Calculated properties

With DFT (r2SCAN), we obtain for keutschite (AgCu2AsS4) (remark: signs depend on the cell's orientation) a piezoelectric strain coefficient (d14) of -7.2 pC/N and a piezoelectric strain coefficient (d36) of -2.2 pC/N. Calculations on MnNbMoO6 in No. 102 with r²SCAN+U and HSE06 (remark: signs depend on the cell's orientation) yield a piezoelectric strain coefficient (d15) of 64.6 pC/N, a piezoelectric strain coefficient (d31) of -2.0 pC/N and a piezoelectric strain coefficient (d33) of 3.8 pC/N. Calculations on RhTaO4 in I41md with DFT (r2SCAN) (remark: signs depend on the cell's orientation) yield a piezoelectric strain coefficient (d15) of -5.1 pC/N, a piezoelectric strain coefficient (d31) of -0.4 pC/N and a piezoelectric strain coefficient (d33) of 2.3 pC/N. With DFT (r2SCAN), we obtain for Sr4Bi6O19 in No. 197 (remark: signs depend on the cell's orientation) a piezoelectric strain coefficient (d14) of -20.7 pC/N. With PBEsol+U, we obtain for MgMnTi(PO4)3 in No. 9 (remark: signs depend on the cell's orientation) a piezoelectric strain coefficient (d11) of -0.6 pC/N, a piezoelectric strain coefficient (d12) of -0.7 pC/N, a piezoelectric strain coefficient (d13) of -0.1 pC/N, a piezoelectric strain coefficient (d15) of 3.7 pC/N, a piezoelectric strain coefficient (d24) of 2.2 pC/N and a piezoelectric strain coefficient (d26) of -2.9 pC/N. With r²SCAN+rVV10 and r²SCAN, we obtain for 3R-zirconium(II) chloride (remark: signs depend on the cell's orientation) a piezoelectric strain coefficient (d15) of 0.5 pC/N, a piezoelectric strain coefficient (d22) of 0.3 pC/N, a piezoelectric strain coefficient (d31) of 0.0 pC/N and a piezoelectric strain coefficient (d33) of 0.5 pC/N. With r²SCAN+U and HSE06, we obtain for Sr4CoMn2O9 in P1 (remark: signs depend on the cell's orientation) a piezoelectric strain coefficient (d31) of 0.1 pC/N, a piezoelectric strain coefficient (d32) of 0.4 pC/N, a piezoelectric strain coefficient (d33) of -0.3 pC/N, a piezoelectric strain coefficient (d34) of -2.0 pC/N, a piezoelectric strain coefficient (d35) of -0.5 pC/N and a piezoelectric strain coefficient (d36) of 0.1 pC/N. With r²SCAN+U and HSE06, we obtain for Fe5Si3O12 in No. 9 (remark: signs depend on the cell's orientation) a piezoelectric strain coefficient (d11) of 1.4 pC/N, a piezoelectric strain coefficient (d12) of -0.2 pC/N, a piezoelectric strain coefficient (d13) of -0.3 pC/N, a piezoelectric strain coefficient (d15) of 0.5 pC/N, a piezoelectric strain coefficient (d24) of -0.3 pC/N and a piezoelectric strain coefficient (d26) of 1.0 pC/N. Calculations on Zr3O3N2 in No. 36 with DFT (r2SCAN) (remark: signs depend on the cell's orientation) yield a piezoelectric strain coefficient (d15) of 3.2 pC/N, a piezoelectric strain coefficient (d24) of 0.9 pC/N, a piezoelectric strain coefficient (d31) of 1.1 pC/N, a piezoelectric strain coefficient (d32) of -0.5 pC/N and a piezoelectric strain coefficient (d33) of 1.9 pC/N. With r²SCAN+rVV10 and r²SCAN, we obtain for MgAl2TeSe3 in No. 1 (remark: signs depend on the cell's orientation) a piezoelectric strain coefficient (d21) of -0.3 pC/N, a piezoelectric strain coefficient (d22) of 0.3 pC/N, a piezoelectric strain coefficient (d23) of 0.1 pC/N, a piezoelectric strain coefficient (d24) of 1.0 pC/N, a piezoelectric strain coefficient (d25) of 4.7 pC/N and a piezoelectric strain coefficient (d26) of -0.6 pC/N. With DFT (r2SCAN), we obtain for Ag2MgGeS4 in No. 82 (remark: signs depend on the cell's orientation) a piezoelectric strain coefficient (d14) of 18.8 pC/N, a piezoelectric strain coefficient (d15) of -3.5 pC/N, a piezoelectric strain coefficient (d31) of -2.2 pC/N and a piezoelectric strain coefficient (d36) of 7.2 pC/N. With r²SCAN+U and HSE06, we obtain for BaDyFe4O7 in No. 1 (remark: signs depend on the cell's orientation) a piezoelectric strain coefficient (d11) of -9.3 pC/N, a piezoelectric strain coefficient (d12) of 0.6 pC/N, a piezoelectric strain coefficient (d13) of 9.0 pC/N, a piezoelectric strain coefficient (d14) of -17.3 pC/N, a piezoelectric strain coefficient (d15) of 13.4 pC/N and a piezoelectric strain coefficient (d16) of -4.7 pC/N. With DFT (r2SCAN), we obtain for Sr6Bi2O11 in No. 1 (remark: signs depend on the cell's orientation) a piezoelectric strain coefficient (d21) of 0.7 pC/N, a piezoelectric strain coefficient (d22) of -1.2 pC/N, a piezoelectric strain coefficient (d23) of 0.3 pC/N, a piezoelectric strain coefficient (d24) of -0.6 pC/N, a piezoelectric strain coefficient (d25) of -0.4 pC/N and a piezoelectric strain coefficient (d26) of -2.0 pC/N. Calculations on BaCaMgAsP in No. 36 with r²SCAN+rVV10 and r²SCAN (remark: signs depend on the cell's orientation) yield a piezoelectric strain coefficient (d15) of 1.7 pC/N, a piezoelectric strain coefficient (d24) of 9.5 pC/N, a piezoelectric strain coefficient (d31) of -1.6 pC/N, a piezoelectric strain coefficient (d32) of 15.6 pC/N and a piezoelectric strain coefficient (d33) of -21.8 pC/N. Calculations on ZnInAlTe2Se2 in No. 1 with r²SCAN+rVV10 and r²SCAN (remark: signs depend on the cell's orientation) yield a piezoelectric strain coefficient (d21) of -0.3 pC/N, a piezoelectric strain coefficient (d22) of 0.5 pC/N, a piezoelectric strain coefficient (d23) of 0.2 pC/N, a piezoelectric strain coefficient (d24) of -0.5 pC/N, a piezoelectric strain coefficient (d25) of -4.4 pC/N and a piezoelectric strain coefficient (d26) of 0.7 pC/N. With DFT (r2SCAN), we obtain for CdBeS2 in No. 26 (remark: signs depend on the cell's orientation) a piezoelectric strain coefficient (d15) of -5.4 pC/N, a piezoelectric strain coefficient (d24) of -4.6 pC/N, a piezoelectric strain coefficient (d31) of -0.9 pC/N, a piezoelectric strain coefficient (d32) of -2.4 pC/N and a piezoelectric strain coefficient (d33) of 2.7 pC/N. With r²SCAN+rVV10 and r²SCAN, we obtain for BaAg2GeSe3S in No. 1 (remark: signs depend on the cell's orientation) a piezoelectric strain coefficient (d31) of 3.0 pC/N, a piezoelectric strain coefficient (d32) of -3.4 pC/N, a piezoelectric strain coefficient (d33) of -1.1 pC/N, a piezoelectric strain coefficient (d34) of -0.7 pC/N, a piezoelectric strain coefficient (d35) of 3.4 pC/N and a piezoelectric strain coefficient (d36) of 1.5 pC/N. With DFT (r2SCAN), we obtain for CaAl2O4 (calcium monoaluminate) in No. 4 (remark: signs depend on the cell's orientation) a piezoelectric strain coefficient (d34) of 0.8 pC/N and a piezoelectric strain coefficient (d36) of -2.6 pC/N. With DFT (r2SCAN), we obtain for GaAl2As3 in Cc (remark: signs depend on the cell's orientation) a piezoelectric strain coefficient (d11) of -0.8 pC/N, a piezoelectric strain coefficient (d12) of 0.8 pC/N, a piezoelectric strain coefficient (d13) of 0.0 pC/N, a piezoelectric strain coefficient (d15) of -1.2 pC/N, a piezoelectric strain coefficient (d24) of -1.1 pC/N and a piezoelectric strain coefficient (d26) of 1.7 pC/N. With DFT (r2SCAN), we obtain for LaInTeO6 in No. 149 (remark: signs depend on the cell's orientation) a piezoelectric strain coefficient (d14) of -0.8 pC/N and a piezoelectric strain coefficient (d22) of 2.6 pC/N. With DFT (r2SCAN), we obtain for MgIn2GeN4 in No. 121 (remark: signs depend on the cell's orientation) a piezoelectric strain coefficient (d14) of -5.3 pC/N and a piezoelectric strain coefficient (d36) of -7.4 pC/N. Calculations on YNbPt2Sn2 in Pmn21 with DFT (r2SCAN) (remark: signs depend on the cell's orientation) yield a piezoelectric strain coefficient (d15) of 0.3 pC/N, a piezoelectric strain coefficient (d24) of 2.5 pC/N, a piezoelectric strain coefficient (d31) of -0.6 pC/N, a piezoelectric strain coefficient (d32) of 0.5 pC/N and a piezoelectric strain coefficient (d33) of 0.6 pC/N. With DFT (r2SCAN), we obtain for V2O5 in Cc (remark: signs depend on the cell's orientation) a piezoelectric strain coefficient (d11) of -7.0 pC/N, a piezoelectric strain coefficient (d12) of 4.3 pC/N, a piezoelectric strain coefficient (d13) of -4.8 pC/N, a piezoelectric strain coefficient (d15) of -15.0 pC/N, a piezoelectric strain coefficient (d24) of -3.9 pC/N and a piezoelectric strain coefficient (d26) of -5.5 pC/N. Calculations on In2Se3 (indium sesquiselenide) in No. 9 with r²SCAN+rVV10 and r²SCAN (remark: signs depend on the cell's orientation) yield a piezoelectric strain coefficient (d11) of -5.9 pC/N, a piezoelectric strain coefficient (d12) of 5.7 pC/N, a piezoelectric strain coefficient (d13) of 0.4 pC/N, a piezoelectric strain coefficient (d15) of -6.1 pC/N, a piezoelectric strain coefficient (d24) of 4.4 pC/N and a piezoelectric strain coefficient (d26) of 11.9 pC/N.